Calculated properties

Calculations on a substitutional In impurity at the Sn site (InSn) (next to 1 S and 5 Se) in a sheet of Sn₂PtSSe₅ (16.7% In substitution) with GGA-PBEsol yield a thickness d from the bottommost to the topmost atom of 3.305 Å, a mean distance between the dopant and its 6 nearest neighbours of 2.713 Å and a per-atom area change ΔA/A_0 of -0.651 %.

Calculations on the (010) surface of HfTiSi2 [Pmc21] (5.1 Å film) with SevenNet-0 (machine-learned potential) yield a specific surface energy of 2.03 J/m^2.

Calculations on a neutral H interstitial in CaCoSi2O6 [C2/c] (40-atom cell) with GGA-PBEsol yield a M_tot per cell of 11 μB and a largest atomic spin magnetic moment of 2.461 μB.

Calculations on the neutral O self-interstitial (Oᵢ) in CdZnO₂ [Pmm2, orthorhombic] (biaxial ε_∥ = +1%, (100) plane in the ordered lattice's basis, cell size 32 atoms) with GGA-PBE yield a maximum host-atom displacement of 0.833 Å.

With SevenNet-l3i5 (machine-learned potential), we obtain for Pt₂GeSi [Pmma, orthorhombic] (remark: without LO-TO splitting) a top zone-centre optical mode of 294 cm^-1.

Calculations on a substitutional Ba impurity at the Rb site (BaRb) in Rb₂MnS₂ [Ibam, orthorhombic] (25% Ba substitution) with GGA-PBE yield a lattice parameter a of 6.928 Å, a lattice parameter b of 13.44 Å, a lattice constant c of 6.219 Å, a mean distance between the dopant and its 10 nearest neighbours of 3.469 Å and a relative variation of the volume per atom of -4.922 %.

Calculations on a 2D sheet of MoS₂ with LAK yield an EA of 4.20 eV.

With MS2, we obtain for SnSi₂GeO₈ [P2, monoclinic] (remark: doubtful: it includes the strain energy of another functional's geometry) an enthalpy of formation of -2.23 eV/atom.